When C2NCl5 [P21/m] is calculated with r²SCAN+D4, the formation energy is -0.14 eV/atom.

We ran DFT (r2SCAN) on PtCoO4 [Fdd2] and found that its formation energy is -0.85 eV/atom.

When CuHfGe [P63/mmc] (nonmagnetic calculation) is calculated with DFT (r2SCAN), the formation energy is -0.48 eV/atom.

We ran r²SCAN+rVV10 on La3SbO5H [R3m] and found that its formation energy is -2.97 eV/atom.

We ran DFT-PBE on Li2SbO4 [Imma] and found that its formation energy is -1.47 eV/atom.

When NiLi2N [P6/mmm] is calculated with DFT (r2SCAN), the formation energy is -0.39 eV/atom.

When MgHgSiS4 [I-4] is calculated with DFT (r2SCAN), the formation energy is -0.84 eV/atom.

We ran DFT-PBE on LiI [C2/c] and found that its formation energy is -1.21 eV/atom. Experimentally, LiI (NaCl type, Fm-3m) has a formation enthalpy of -64.6 kcal/mol (298 K).

We ran DFT-PBE on Ba2MgGe2 [P4/mbm] and found that its formation energy is -0.41 eV/atom.

We ran r²SCAN+rVV10 on PdAgTlBr6 [R3] and found that its formation energy is -0.47 eV/atom.

When LuPbLiO4 [Cc] is calculated with DFT (r2SCAN), the formation energy is -2.21 eV/atom.

When NbKAs2 [I-42d] is calculated with DFT-PBE, the formation energy is -0.21 eV/atom.

When VNi2NaS4 [P-42m] is calculated with DFT (r2SCAN), the formation energy is -0.86 eV/atom.

When CaLiSb [P63mc] is calculated with DFT (r2SCAN), the formation energy is -1.08 eV/atom.

When CoMnY2Si2 [P4/nmm] is calculated with DFT (r2SCAN), the formation energy is -0.69 eV/atom.

We ran DFT (r2SCAN) on Y4AsP2 [I-42d] and found that its formation energy is -1.48 eV/atom.

We ran r²SCAN+rVV10 on MgCs3Br4Cl [I4/mcm] and found that its formation energy is -2.02 eV/atom.

When Li5Yb2Bi2As [I4mm] is calculated with r²SCAN+rVV10, the formation energy is -0.84 eV/atom.

We ran DFT (r2SCAN) on In2Ni3 [Pnma] and found that its formation energy is -0.14 eV/atom.

When FeMnF6 [C2] is calculated with r²SCAN+U, the formation energy is -2.70 eV/atom.

We ran r²SCAN+rVV10 on Ni6Mn5P6 [I4/mmm] and found that its formation energy is -0.59 eV/atom.

We ran LAK on KZnP [P63/mmc] and found that its formation energy is -0.64 eV/atom.

We ran DFT (r2SCAN) on InY [P4/mmm] (nonmagnetic calculation) and found that its formation energy is -0.61 eV/atom.

When OsSi2 [C2/m] is calculated with DFT (r2SCAN), the formation energy is -0.41 eV/atom. Measurements on OsSi2 (Cmce) find a formation enthalpy of -24.6 kcal/mol, or -0.356 eV/atom (298 K).

When MgSr2H2O2 [I4/mmm] is calculated with DFT (r2SCAN), the formation energy is -1.92 eV/atom.

When CoMnB8 [P2/m] is calculated with DFT (r2SCAN), the formation energy is -0.13 eV/atom.

We ran DFT (r2SCAN) on rock-salt YbS [Fm-3m] and found that its formation energy is -2.46 eV/atom. As measured, it has a formation enthalpy of -97.9 kcal/mol (298 K).

We ran DFT (r2SCAN) on TcCs2F6 [P-3m1] and found that its formation energy is -2.89 eV/atom.

When MnYPO [P4/nmm] is calculated with DFT (r2SCAN), the formation energy is -2.21 eV/atom.

We ran r²SCAN+rVV10 on LaCa2N2 [P63/mmc] and found that its formation energy is -1.17 eV/atom.

We ran rev-vdW-DF2 on TiSCl [P-3m1] and found that its formation energy is -1.56 eV/atom.

When Ti2Ta2VC5 [I4/mmm] is calculated with DFT (r2SCAN), the formation energy is -0.79 eV/atom.